Calculated properties

Within DD-r2SCAN, a nearest-neighbor v_C–B_C pair in 4H-SiC (P6_3mc) (most favourable atomic arrangement for each defect charge) (remark: not checked against measurements) is found to have a lowest eigenvalue of the elastic dipole tensor in charge state -1, with the Fermi level at the VBM (positive for lattice expansion) of -10.4 eV, a middle eigenvalue of the elastic dipole tensor, charge state -1, EF at the valence band maximum (positive for lattice expansion) of -0.1 eV and a maximum principal elastic dipole, charge -1, EF − E_VBM = 0 (positive for expansion) of 23.2 eV. Os on Hf's site in monoclinic HfO2 (P21/c) (in its lowest form at each charge) was studied in DD-r2SCAN (remark: the supercell may bias an open shell's anisotropy; not checked against measurements), where its lowest eigenvalue of the elastic dipole tensor in charge state 0 (positive for lattice expansion) equals -8.8 eV, its middle principal value of the elastic dipole tensor Pij at q = 0 (positive = expands the crystal) equals -0.6 eV and its elastic dipole tensor, max. principal value (q = 0, > 0 for expansion) equals 3.2 eV.